| Crystal | Space group | Case | Functional | Calculated lowest direct band-gap energy E_dir [eV] |
|---|---|---|---|---|
| GeSiAs2Cl2 | C2 | +0.75% (001) biaxial strain | PBE+D3 | 1.255 |